First-principles data

## pristine monoclinic ZrO₂(1̄11), O atom (bonded to C, and to Zr of the surface) of intact adsorbed HCOOH, coverage 0.75 per nm²
HSE06 ΔSCF on r²SCAN+rVV10 geometries results
remark: not checked against measurements; at best metastable, as a reacted form is lower
ΔEB(O 1s) relative to C-bonded O in HCOOH gas: -2.45 eV

## gaseous SiMe(CF3), name: methyl(trifluoromethyl)silicon
binary-encounter-Bethe (BEB) theory on Hartree-Fock orbitals with an ωB97M-V threshold results
remark: not checked against measurements
ionization rate constant Kiz for Maxwellian electrons at Te = 2 eV: 2.5e-16 m³/s
ionization rate constant Kiz for Maxwellian electrons at Te = 3 eV: 1.8e-15 m³/s
ionization rate constant Kiz for Maxwellian electrons at Te = 5 eV: 1.1e-14 m³/s
ionization rate constant Kiz for Maxwellian electrons at Te = 10 eV: 5.9e-14 m³/s

## gas-phase reaction SbH2(SH) → SbH + H2S
transition-state theory on ωB97M(2)//PBE0-D3(BJ) results
remark: not checked against measurements; the products need a change of spin
log10 of the HPL rate constant k∞ in s⁻¹ at 200 °C: -5.6
log10 of the HPL rate constant k∞ in s⁻¹ at 300 °C: -2.2
log10 of the HPL rate constant k∞ in s⁻¹ at 400 °C: 0.1

## an isolated pair of neutral Sr and Ba atoms, lowest electronic state found, head-on collision, by centre-of-mass energy
scalar-relativistic LDA results
remark: not checked against measurements
minimum interatomic separation R_min in a collision at 1 eV: 2.751 Å
minimum interatomic separation R_min in a collision at 3 eV: 2.340 Å
minimum interatomic separation R_min in a collision at 10 eV: 1.966 Å
minimum interatomic separation R_min in a collision at 30 eV: 1.634 Å
minimum interatomic separation R_min in a collision at 100 eV: 1.277 Å
minimum interatomic separation R_min in a collision at 300 eV: 0.972 Å

## amorphous multicomponent oxide with In, Ga and Zn cations in a mole ratio of 3:1:1, O atom (bonded to 3 In at 2.01 to 2.15 Å), defect-free, quenched sample 4
r²SCAN with semicore states results
remark: such values missed their lab check; a learned potential made the glass
nuclear quadrupole coupling constant C_Q of ¹⁷O: 5.69 MHz

## AlN, Hᵢ-Li_Al, charge 0, Cs but nearly C3v symmetry, atom: the defect's Li, with 1 H, 4 N and 3 Al as neighbours
r2SCAN results
on-site force constant along the stiffest axis (all other atoms fixed): 8.90 eV/Å²
second-largest eigenvalue of the single-atom Hessian (all other atoms frozen): 5.62 eV/Å²
self-force constant along the softest principal axis with the rest of the lattice frozen: 4.45 eV/Å²

## ordered In₀.₁₂₅Al₀.₈₇₅N in Cm, Clᵢ, an ordered alloy
r²SCAN with HSE06 band edges results
remark: a lower state may be missing; not converged with the cell's size
E_ZPL (hole capture, initial charge -1): 3.33 eV
relaxation energy for hole capture in charge state -1: 0.93 eV
average phonon energy for hole capture in charge state -1: 64 meV
lower bound on the Huang–Rhys factor S for hole capture in charge state -1: 14.5
classical energy barrier for hole capture by multiphonon emission at charge -1: 1.55 eV
full width at half maximum of the emission band at 300 K for hole capture at charge -1: 0.62 eV

## polar o-phase (Pca21) HfO₂ (011) film with 8 layers of metal ions and vacuum on both sides, polar axis c, with 1 × (O replaced by N on the positive face and O replaced by F on the negative face) per 37 Å² cell
r²SCAN+rVV10 results
remark: not checked against measurements
cation layer 1–2 spacing change vs. bulk (layer 1 at the positive polar face): -28.4 %
cation layer 2–3 spacing change vs. bulk (layer 1 at the positive polar face): 12.6 %
cation layer 3–4 spacing change vs. bulk (layer 1 at the positive polar face): -3.5 %
cation layer 4–5 spacing change vs. bulk (layer 1 at the positive polar face): 2.6 %
cation layer 5–6 spacing change vs. bulk (layer 1 at the positive polar face): -2.1 %
cation layer 6–7 spacing change vs. bulk (layer 1 at the positive polar face): 4.7 %

## trigonal LiNbO₃, Mg_Li
r2SCAN results
remark: this charge state isn't settled
r_min(Mg–O), charge state q = 0: 2.01 Å
Δr(Mg) from the lattice site, q = 0: 0.05 Å

## gas-phase reaction RuCp2 + H2O → RuCp(OH) + CpH
r²SCAN-D4//PBE0-D3(BJ) results
remark: not checked against measurements
molar enthalpy of reaction, Δ_rH_m, at 298 K: 256.9 kJ mol⁻¹

## Cu at the Σ9 (221)[1-10] symmetric tilt grain boundary in fcc Rh, one solute atom per 0.87 nm²
PBEsol results
remark: only its sign in r2SCAN was checked against measurements
effect of solute on work of separation, per solute atom, Rice-Wang (positive = cohesion-enhancing, negative = embrittling), ground-state solute site on either fracture surface: -0.57 eV

## gaseous RhF, name: rhodium monofluoride
binary-encounter-Bethe (BEB) theory on Hartree-Fock orbitals with an ωB97M-V threshold results
remark: not checked against measurements; Hartree-Fock's electronic state may differ from DFT's
peak electron-impact TICS: 6.71 Å²
electron energy at the ionization cross section maximum: 92 eV

## gaseous SnCl2(OtBu)⁻, singlet, anion of: (tert-butoxo)dichlorotin
ωB97X-D3(BJ) results
ZPE: 3.470 eV

## ordered Sc₀.₁₂₅Al₀.₈₇₅N in Cm, Moᵢ, an ordered alloy
DD-RSH-CAM results
remark: a lower state may be missing; this method missed its lab check on levels
full width at half maximum of the emission band at 300 K for hole capture at charge +1: 0.58 eV

## MoBr₂ on Si-terminated hexagonal MoSi₂(101̄1)
RPBE//rev-vdW-DF2 results
remark: the same calculation in rev-vdW-DF2 missed its lab check; some starts fell apart, so it may be short-lived
formation energy referenced to solid Mo and gas-phase HBr and H₂: -1.61 eV

## gas-phase dissociative electron attachment e⁻ + SnMe3(iPr) → SnMe2(iPr)⁻ + CH3
r²SCAN-D4//ωB97X-D3(BJ) results
remark: not checked against measurements
reaction threshold energy from thermochemistry at 0 K: 1.08 eV